Simulation summary

Crystal; System; Method; Shortest nonbonded distance from As of the adsorbed species to Cl of the substrate surface [Å]; Largest As-H bond length change upon adsorption [Å]
AsH₃ adsorbed on Cl-terminated Si(111), with one Cl on each top Si atom; associative (non-dissociative) adsorption at 0.87 nm⁻²; r²SCAN+rVV10; 3.81; 0.002